Calculated properties

1. Y6BiSe5 (C2/m): r2SCAN meta-GGA volume 25 Å³ per atom
2. monoclinic Lu<sub>2</sub>MgO<sub>6</sub>Ti (P2<sub>1</sub>/c, #14), Fe<sub>Ti</sub> center, 1 in 4: DFT (PBEsol) (remark: doubtful) substitution energy 5.9 eV
3. Ruddlesden–Popper O<sub>7</sub>Sr<sub>3</sub>V<sub>2</sub>, Br<sub>O</sub> center (site 2 of 3), 1 in 28: DFT (PBEsol) (remark: doubtful: two programs disagree under PBEsol) largest spin moment on one atom 0.373 μB
4. tetragonal Nb<sub>2</sub>Pd<sub>9</sub>V (P4/mmm, #123): PBEsol+DMFT largest lasting moment of a d shell in the paramagnet 2.911 μB, largest instantaneous moment of a d shell 3.133 μB
5. BaGa2O4 (Ama2), neutral Ba vacancy, 42-atom cell, from the pure elements: r2SCAN meta-GGA defect formation energy 10.1 eV
6. N<sub>2</sub>O<sub>6</sub>Pd, ultrathin sheet: DFT (PBEsol) electron affinity 5.3 eV
7. Ca3Y (P4/nmm): v2-sregTM density of states within about 0.2 eV of the Fermi level 1.366 states/eV per atom
8. monoclinic AlSn<sub>5</sub>Zr<sub>10</sub> (C2/m, #12), close pair: HSEsol (remark: doubtful: it includes the strain energy of another functional's geometry) interaction energy of the pair (negative for attraction) -0.013 eV
9. karelianite (divanadium trioxide), Ti<sub>V</sub> center, 1 in 16: HSE06 hybrid DFT net spin moment of the cell 31 μB, largest spin moment on one atom 1.688 μB
10. ScSe2 (C2/m), (001) surface, 5.2 Å film: r2SCAN meta-GGA ionization potential 5.6 eV
11. (010)-oriented orthorhombic BeTe<sub>2</sub>Zn surface (Pmc2<sub>1</sub>, #26), 14.3 Å film: r2SCAN meta-GGA electron affinity 3.1 eV
12. (100)-oriented tetragonal AgFPbSe surface (P4/nmm, #129), 8.2 Å film: vdW-DF3-opt2 ionization potential 5.1 eV
13. CGa<sub>2</sub>V<sub>6</sub>, (101) thin film, about 9 Å thick (on the ordered crystal's own axes), with W for the outermost V: DFT (PBEsol) density of states within about 0.2 eV of the Fermi level 0.830 states/eV per atom
14. (100)-oriented tetragonal Ca<sub>2</sub>Pd<sub>3</sub> surface (P4/mbm, #127), 7.0 Å film: HSE06 hybrid DFT (remark: doubtful: it includes the strain energy of another functional's geometry) surface energy 0.9 J/m²
15. rhombohedral I<sub>5</sub>In<sub>4</sub>Tl (R-3m, #166), neutral V<sub>I</sub> center (site 3 of 3), 30-atom cell, from the pure elements: vdW-DF2 (remark: doubtful: it includes the strain energy of another functional's geometry) defect formation energy 2.7 eV
16. MgScCrS4 (Imma): HSE06 hybrid DFT computed widest gap near the Fermi level 2.277 eV, computed gap between filled and empty levels 2.277 eV, largest spin moment on one atom 2.991 μB